First-principles data

| formula | symmetry | measured | method | remark | result |
|---|---|---|---|---|---|
| MnFe$_4$Al$_3$ | P4/mmm | - | DFT-PBEsol | the magnetic order is undecided | magnetic moment 0.12 μB per atom |
| Cs$_2$SrCaBr$_6$ | I4/m | - | r2SCAN+rVV10 | - | magnetic moment 0.00 μB per atom |
| NaHg$_2$ | P6/mmm | - | DFT-r2SCAN | - | bulk modulus 29 GPa |
| Cs$_2$LiRuO$_4$ | Cmc2$_1$ | - | DFT-r2SCAN | - | magnetic moment 0.38 μB per atom |
| SrLuMgInSe$_5$ | Cmc2$_1$ | - | r2SCAN+rVV10 | - | volume 24.9 Å³ per atom |
| RuTe2 | Pa-3 | density = 9.066 g/cm³ (pyrite) | DFT-r2SCAN | - | density 8.85 g/cm³; energy above competing phases 11 meV/atom; cohesive energy 4.00 eV/atom |
| TiRuP | Pnma | - | DFT-r2SCAN | - | formation energy -1.11 eV per atom |
| Rb$_2$Mn$_4$O$_3$F$_9$ | R3 | - | r2SCAN+U | - | formation energy -2.63 eV per atom |